Simulation summary

According to r2SCAN, ordered Ta0.5Nb0.5Ge2 in C2/m has an intraband plasma frequency of 5.47 eV, a root-mean-square Fermi velocity of 8.21 ×10⁵ m/s, a product of electrical resistivity ρ and carrier mean free path λ of 14.2 ×10⁻¹⁶ Ω m², a minimum plasma frequency of 4.39 eV, a highest plasma frequency ωp in any direction of 5.96 eV and a resistivity × MFP along the best axis of 12.2 ×10⁻¹⁶ Ω m².
According to r2SCAN, Ni2FeGe in P2_1/m has an intraband plasma frequency of 3.59 eV, a root-mean-square Fermi velocity of 3.04 ×10⁵ m/s, a product of electrical resistivity ρ and carrier mean free path λ of 12.3 ×10⁻¹⁶ Ω m², a minimum plasma frequency of 1.68 eV, a highest plasma frequency ωp in any direction of 5.11 eV and a resistivity × MFP along the best axis of 6.09 ×10⁻¹⁶ Ω m².
According to r2SCAN+rVV10, Y6Te2S in C2/m has an intraband plasma frequency of 2.36 eV, a root-mean-square Fermi velocity of 2.73 ×10⁵ m/s, a product of electrical resistivity ρ and carrier mean free path λ of 25.3 ×10⁻¹⁶ Ω m², a minimum plasma frequency of 1.55 eV, a highest plasma frequency ωp in any direction of 3.08 eV and a resistivity × MFP along the best axis of 15.1 ×10⁻¹⁶ Ω m².
At the r2SCAN level, V2Rh3Ir3 in Pmmm shows an intraband plasma frequency of 5.36 eV, a root-mean-square Fermi velocity of 5.82 ×10⁵ m/s, a product of electrical resistivity ρ and carrier mean free path λ of 10.7 ×10⁻¹⁶ Ω m², a minimum plasma frequency of 5.27 eV, a highest plasma frequency ωp in any direction of 5.42 eV and a resistivity × MFP along the best axis of 10.2 ×10⁻¹⁶ Ω m².
According to r2SCAN, Eu4Cd2TlPb in P4/mmm has an intraband plasma frequency of 2.23 eV, a root-mean-square Fermi velocity of 3.14 ×10⁵ m/s, a product of electrical resistivity ρ and carrier mean free path λ of 36.3 ×10⁻¹⁶ Ω m², a minimum plasma frequency of 2.17 eV, a highest plasma frequency ωp in any direction of 2.35 eV and a resistivity × MFP along the best axis of 35.6 ×10⁻¹⁶ Ω m².
According to r2SCAN, Ni3TiS4 in P-43m has an intraband plasma frequency of 0.96 eV, a root-mean-square Fermi velocity of 1.51 ×10⁵ m/s and a product of electrical resistivity ρ and carrier mean free path λ of 84.3 ×10⁻¹⁶ Ω m².
At the r2SCAN level, LaRu2Ga2B in P4/mmm shows an intraband plasma frequency of 2.63 eV, a root-mean-square Fermi velocity of 4.31 ×10⁵ m/s, a product of electrical resistivity ρ and carrier mean free path λ of 32.0 ×10⁻¹⁶ Ω m², a minimum plasma frequency of 2.62 eV, a highest plasma frequency ωp in any direction of 2.66 eV and a resistivity × MFP along the best axis of 30.8 ×10⁻¹⁶ Ω m².
At the r2SCAN+rVV10 level, PtAlSe4 in P2/m shows an intraband plasma frequency of 3.35 eV, a root-mean-square Fermi velocity of 7.47 ×10⁵ m/s, a product of electrical resistivity ρ and carrier mean free path λ of 33.6 ×10⁻¹⁶ Ω m², a minimum plasma frequency of 0.98 eV, a highest plasma frequency ωp in any direction of 5.60 eV and a resistivity × MFP along the best axis of 12.3 ×10⁻¹⁶ Ω m².
According to r2SCAN, HfTi4Rh in C2/m has an intraband plasma frequency of 3.04 eV, a root-mean-square Fermi velocity of 2.80 ×10⁵ m/s, a product of electrical resistivity ρ and carrier mean free path λ of 16.3 ×10⁻¹⁶ Ω m², a minimum plasma frequency of 2.41 eV, a highest plasma frequency ωp in any direction of 3.49 eV and a resistivity × MFP along the best axis of 13.3 ×10⁻¹⁶ Ω m².
At the r2SCAN level, La2Au3ZnAl4 in P-4m2 shows an intraband plasma frequency of 4.70 eV, a root-mean-square Fermi velocity of 6.28 ×10⁵ m/s, a product of electrical resistivity ρ and carrier mean free path λ of 14.7 ×10⁻¹⁶ Ω m², a minimum plasma frequency of 3.57 eV, a highest plasma frequency ωp in any direction of 5.17 eV and a resistivity × MFP along the best axis of 12.3 ×10⁻¹⁶ Ω m².
At the r2SCAN level, Pt3Pb2Se2 in Cmcm shows an intraband plasma frequency of 2.44 eV, a root-mean-square Fermi velocity of 5.14 ×10⁵ m/s, a product of electrical resistivity ρ and carrier mean free path λ of 45.7 ×10⁻¹⁶ Ω m², a minimum plasma frequency of 1.91 eV, a highest plasma frequency ωp in any direction of 3.12 eV and a resistivity × MFP along the best axis of 28.9 ×10⁻¹⁶ Ω m².
According to r2SCAN, Y2CuAu3 in P4mm has an intraband plasma frequency of 4.52 eV, a root-mean-square Fermi velocity of 6.59 ×10⁵ m/s, a product of electrical resistivity ρ and carrier mean free path λ of 16.7 ×10⁻¹⁶ Ω m², a minimum plasma frequency of 4.35 eV, a highest plasma frequency ωp in any direction of 4.61 eV and a resistivity × MFP along the best axis of 16.4 ×10⁻¹⁶ Ω m².